First-principles data

formula; symmetry; system; theory; remark; result; measured
γ-InSe; #160; arsenic-on-selenium substitution, Wyckoff position 3a at (0, 0, 0.28), chemical potentials most favourable to the defect; r2SCAN+rVV10 with HSE06 band edges; -; ΔHf (EF = E_VBM + Eg/2) 0.79 eV; -
Ca5(BO3)3F; #8; fluorine-site vacancy; r2SCAN with HSE06 band edges; -; "number of unpaired electrons (q = +1) 0.00; number of unpaired electrons (q = 0) 1; number of unpaired electrons (q = -1) 0.00"; -
CdZnTe2; P3m1; Zn on Cd's site, in the growth that favours it most; r2SCAN+rVV10 with HSE06 band edges; -; formation energy in the 0 charge state with the Fermi level at the valence band maximum -0.06 eV; -
θ-Al2O3; #12; oxygen-site vacancy next to hydrogen at an interstitial site; r2SCAN meta-GGA; -; "pair binding energy (positive if bound) for (V_O-H_i)[3+] formed from V_O[2+] + H_i[1+] -0.61 eV; pair binding energy (positive if bound) for (V_O-H_i)[1-] formed from V_O[0] + H_i[1-] 0.06 eV"; -
C9H11Cu2N15(001) slab; #2; top layer HN, then N, from the bulk band edges; r2SCAN+rVV10; -; EA 4.8 eV; -
SrAl2Se4; #66; lithium-on-strontium substitution; r2SCAN+rVV10 with HSE06 band edges; further charges may be stable; emission linewidth at room temperature for electron capture by the 0 charge state 0.36 eV; -
MnGe2F6; P21/c; (011) surface, ending in half a plane of F over Ge, half a plane of F and GeF; r2SCAN+U; -; magnetic moment within the atomic spheres of the uppermost Mn atoms 4.22 Bohr magnetons; -
Mg2NbN3; C2/c; Nb on Mg's site; r2SCAN with HSE06 band edges; further charges may be stable; "number of unpaired electrons (q = +3) 0.00; number of unpaired electrons (q = +2) 1; number of unpaired electrons (q = +1) 2"; -
MnV2Br6; #12; -; r2SCAN+U+rVV10; -; "dNN(V–Br) 2.65 angstrom; dNN(Mn–Br) 2.68 angstrom"; -
zircon (ZrSiO4); -; fluorine-on-oxygen substitution next to an yttrium-on-zirconium substitution; HSE06 hybrid DFT; "the host may rearrange around F_O–Y_Zr(-2); the host may rearrange around F_O(-1)"; pair binding energy (positive if bound) for Fermi level at the host's own trapped electron's level -0.13 eV; -
CuWO4(110) slab; #2; top layer O, then WO; r2SCAN meta-GGA; -; E_surf 0.3 J/m²; -
Mg2CdSe3; Cc; (010) surface, ending in MgCdSe2 over Mg2Se2; r2SCAN+rVV10; -; "perpendicular relaxation of the outermost selenium atoms away from the slab's central plane 0.16 angstrom; perpendicular relaxation of the outermost cadmium atoms away from the slab's central plane -0.49 angstrom; perpendicular relaxation of the outermost magnesium atoms away from the slab's central plane -0.44 angstrom"; -
NbPS(010) slab; #71; top layer P, then Nb2S2; r2SCAN meta-GGA; -; E_surf 0.6 J/m²; -
AgHg2AlTe4; I-42m; Hg on Al's site; r2SCAN+rVV10 with HSE06 band edges; -; "(0/1-) defect level above the top of the valence band 0.13 eV; (0/1-) defect level below the bottom of the conduction band 0.84 eV"; -
MnP2O6; #15; -; r2SCAN+U; -; "energy above the hull (EAH) 0.0 meV/atom; mass per unit volume 3.09 g/cm^3"; MnP2O6 (amorphous): density 2.92 g/cm³ (melt-quenched glass)
BiSbS3; #62; sulfur-site vacancy, Wyckoff site 4c, atomic coordinates 0.32, 0.25, 0.21; DD-RSH-CAM; further charges may be stable; "(2+/0) defect level above the top of the valence band 1.19 eV; (2+/0) defect level below the bottom of the conduction band 0.67 eV"; -
ordered GeTe0.8S0.2(010) slab; #44; top layer Ge, then Te, from the bulk band edges; r2SCAN+rVV10; -; EA 4.0 eV; -
EuCr2As2(001) slab; #139; top layer half a plane of Eu, then As; r2SCAN meta-GGA; -; electron work function 2.4 eV; -
Zn0.875Mg0.125GeO3; R-3; random alloy; r2SCAN meta-GGA; -; mean atomic volume 10 Å3/atom; -
Cs(NH3)NH2; #62; carbon-on-nitrogen substitution, Wyckoff site 4c, atomic coordinates 0.49, 0.25, 0.74; r2SCAN with HSE06 band edges; -; "ZPL of the conduction-band-to-defect transition (initial charge state 0) 2.02 eV; lattice relaxation energy for electron capture by the 0 charge state 1.06 eV; avg. phonon energy (e⁻ capture at q = 0) 58 meV; classical electron capture barrier ΔEb (initial charge 0) 0.22 eV; photoluminescence peak energy for radiative recombination of a conduction-band electron with the defect in charge state 0 0.96 eV; emission linewidth at room temperature for electron capture by the 0 charge state 0.65 eV"; -
Ag2SnTe2S; #36; hydrogen at an interstitial site; HSE06 hybrid DFT; further charges may be stable; "(1+/1-) defect level above the top of the valence band 0.52 eV; (1+/1-) defect level below the bottom of the conduction band 0.07 eV"; -
Y3Sc3NiTe2; P-62m; (0001) surface, ending in Sc3Te2 over Y3Ni; r2SCAN meta-GGA; -; electron work function 3.4 eV; -
CoSi3P3(001) slab; #4; top layer P, then SiP, from the bulk band edges; HSE06 hybrid DFT; -; E_vac − E_VBM 6.0 eV; -
In4Se3(100) slab; #58; top layer InSe2, then InSe, from the bulk band edges; HSE06 hybrid DFT; -; E_vac − E_VBM 5.5 eV; -
Er4Pt9Al24; P-1; (010) surface, ending in Al over PtAl; r2SCAN meta-GGA; -; electron work function 4.4 eV; -
BaZnAsF; #129; barium-on-zinc antisite, at the allowed chemical potentials that minimize its formation energy; r2SCAN with HSE06 band edges; -; "formation energy in the +2 charge state with the Fermi level at the valence band maximum 3.98 eV; formation energy in the 0 charge state with the Fermi level at the valence band maximum 3.35 eV"; -
InV3O9; C2/c; (100) surface, ending in half a plane of In over O, from the bulk band edges; r2SCAN meta-GGA; -; EA 5.3 eV; -
wurtzite GaN; -; indium-on-gallium substitution next to beryllium at an interstitial site; HSE06 hybrid DFT; -; "pair binding energy (positive if bound) for Fermi level at the valence band maximum 0.30 eV; pair binding energy (positive if bound) for Fermi level in the middle of the gap 0.30 eV; pair binding energy (positive if bound) for Fermi level at the conduction band minimum 0.30 eV; pair binding energy (positive if bound) for neutral defects 0.30 eV"; -
MgO; -; Zn_i diffusion, rock-salt, charge state +2; HSE06 hybrid DFT; this method missed its lab check; 3D migration barrier 0.86 eV; -
C4H16I4N2O2Pb; P21/c; (001) surface, ending in I (out of HI) over H, H (out of HI) and H; r2SCAN+rVV10; -; direction-averaged surface stress (tensile positive) 0.0 N/m; -
alpha-Ta2C; -; dilute limit of Ag doping; r2SCAN meta-GGA; it replaces Ta; "ΔH_sol at saturation 3.28 eV; ΔV 1.1 Å³ per solute atom"; -
RbGaCr2O8; C2/m; (100) surface, ending in O over O; r2SCAN meta-GGA; -; "filled surface-state position with respect to the VB maximum 0.50 eV; direction-averaged surface stress (tensile positive) 0.4 N/m"; -